Crystal & Space group & System & Theory & Remark & Total spin moment per cell [Bohr magnetons] & Highest spin moment of any atom [Bohr magnetons] \\
\hline
HSbS₂ & P1̄ & neutral antimony vacancy (V_Sb), 32-atom cell & DD-RSH-CAM & - & 1 & 0.185 \\
MnTi₂Ba₃O₉ & P3̄m1 & neutral oxygen vacancy (V_O) (next to 1 Mn and 1 Ti), 30-atom cell & EV93 & - & 8.001 & 3.554 \\
MnFrBr₃ & P6₃/mmc & sulfur replacing bromine (S_Br), 1 in 18 & GGA-PBEsol & not the ground state & 29 & 4.450 \\
HP2-silicon(IV) sulfide & - & rhodium replacing silicon (Rh_Si) (site 3 of 3), 1 in 12 & GGA-PBEsol & - & 1 & 0.382 \\
kyanite (Al2SiO5) & P-1 & Li substituting for Si (site 2 of 2), 1 in 8 & optB88-vdW & - & 3 & 0.694 \\
TaSc₂LiO₆ & R3 & neutral scandium vacancy (V_Sc) (site 2 of 2), 70-atom cell & GGA-PBEsol & - & 3 & 0.551 \\
NaBC & P6₃/mmc & strontium replacing sodium (Sr_Na), 7.14% Sr & SCAN & doubtful & 0.049 & 0.006 \\
chalcopyrite copper aluminum telluride & - & ruthenium replacing copper (Ru_Cu), 1 in 8 & r²SCAN & - & 2.998 & 1.987 \\
ordered Mg₀.₇₅Cd₀.₂₅O & Pmn2₁ & copper replacing magnesium (Cu_Mg) (site 2 of 2), 1 in 12 & r²SCAN & - & 1 & 0.687 \\
Sc₂Sr₂BaO₆ & I4/mmm & bismuth replacing strontium (Bi_Sr), 1 in 6 & r2SCAN+D3(BJ) & doubtful & 0.125 & 0.004 \\
GaCaLiN₂ & P2₁/c & cobalt replacing lithium (Co_Li), 25% Co & r²SCAN & - & 2 & 1.756 \\
α-cristobalite aluminum orthophosphate & - & lead replacing aluminum (Pb_Al), 1 in 4 & DFT-LDA & - & 1 & 0.255 \\
CsHf2Br9 & P2/c & S substituting for Br (site 2 of 5), 1 in 36 & r²SCAN & - & 1 & 0.618 \\
1T-platinum(IV) sulfide & - & iron replacing platinum (Fe_Pt), 5.56% Fe & r2SCAN+rVV10 & doubtful: the moment doesn't fit the electron count, so bands are partly filled on this k-mesh & 0.955 & 1.165 \\
Zn₆MgO₇ & Cm & silver replacing zinc (Ag_Zn) (site 3 of 6), 1 in 18 & r²SCAN & - & 1 & 0.271 \\
BiAgLi₂Cl₆ & R3 & neutral lithium self-interstitial (Liᵢ), 30-atom cell & r2SCAN+D3(BJ) & - & 1 & 0.397 \\
Li2SnGeS4 & Cm & Ga substituting for Sn, 1 in 4 & GGA-PBEsol & doubtful & 0.333 & 0.078 \\
CuPN₂ & I4̄2d & tellurium replacing copper (Te_Cu), 1 in 8 & r2SCAN+rVV10 & - & 1 & 0.184 \\
α-NiMoO4 & C2/m & Se substituting for Mo (site 2 of 2), 1 in 4 & GGA-PBEsol & - & 8 & 1.548 \\
TlCaI₃ & - & lead replacing thallium (Pb_Tl) in a sheet, 1 in 6 & GGA-PBEsol & - & 1 & 0.406 \\
HfGe₂SiO₈ & C2/m & neutral germanium vacancy (V_Ge), 24-atom cell & GGA-PBEsol & - & 4 & 0.605 \\
Ba5B4O10F2 & C2/c & Be substituting for B (site 2 of 2), 1 in 8 & r2SCAN+D3(BJ)-ATM & - & 1 & 0.429 \\
Ru₂LaBa₃O₉ & P6₃/mmc & neutral silver interstitial defect (Agᵢ), 30-atom cell & HSE03 & - & 5 & 1.069 \\
α-Si3N4 & P31c & Ag substituting for Si (site 1 of 2), 1 in 24 & OFR2 & - & 1 & 0.262 \\